{"formula": "Zn2GeSiN4", "sg": "I-4, no. 82", "xc": "LDA", "volume per atom [Å³ per atom]": 10}
{"formula": "BaVPO6", "sg": "P312", "xc": "evGW0@PBEsol", "calculated direct gap E_g,dir [eV]": 3.936}
{"formula": "KAlO2", "sg": "Pna21, no. 33", "xc": "HSE06", "lowest Γ-point phonon frequency excluding acoustic modes (imaginary reported as negative) [cm⁻¹]": 66.49}
{"formula": "HfCuSn", "sg": "P63mc, no. 186", "case": "under uniaxial strain of -2% in the [1-100] direction", "xc": "MACE-MPA-0 (machine-learned potential)", "remark": "without LO-TO splitting", "ω_max(Γ) [cm⁻¹]": 217}
{"formula": "beta-GaS", "case": "+3.38% shear deformation between [1-100] and [11-20]", "xc": "PBEsol+D3", "remark": "without LO-TO splitting", "ω_max(Γ) [cm⁻¹]": 371, "lab value": "unstrained GaS (β, P63/mmc): highest zone-centre phonon = 357.6 cm⁻¹ (298 K, A1g mode, Raman)"}
{"formula": "SiC", "sg": "C2/m, no. 12", "case": "under uniaxial strain of -3.6% in the [100] direction", "xc": "PBEsol", "lowest Γ-point phonon frequency excluding acoustic modes (imaginary reported as negative) [cm⁻¹]": 208.4}
{"formula": "AgBiW2O8", "sg": "P-1, no. 2", "xc": "r2SCAN", "orientationally averaged effective hole mass (harmonic average) [m_e]": 1.827, "Voigt–Reuss–Hill shear modulus [GPa]": 40.90, "Young's modulus (Voigt–Reuss–Hill average) [GPa]": 106.7, "ν (Hill average)": 0.304, "longitudinal sound speed in the polycrystalline material [km s⁻¹]": 4.190}
{"formula": "SrCaO2", "sg": "P4/nmm, no. 129", "case": "superlattice with a 2 + 2 repeat", "xc": "rigid-ion Morse (force field)", "Voigt–Reuss–Hill shear modulus [GPa]": 50.36, "Young's modulus (Voigt–Reuss–Hill average) [GPa]": 127.7, "ν (Hill average)": 0.268, "longitudinal sound speed in the polycrystalline material [km s⁻¹]": 6.059, "aggregate shear-wave velocity V_S [km s⁻¹]": 3.411, "elastic Debye temperature θ_D [K]": 454.9}